Computed values

Calculations on sphalerite-type Zn0.67Mg0.33O with Ce occupying 4.17% of the cation sublattice and compensating vacancies occupying 4.17% of it (zero stress, one Zn28Mg16Ce2O48 special quasirandom structure (SQS)) with r²SCAN+rVV10 yield a mean Bader charge of Zn of 1.26 e, a mean Bader charge of Mg of 1.73 e, a mean Bader charge of Ce of 2.34 e and a mean Bader charge of O of -1.41 e.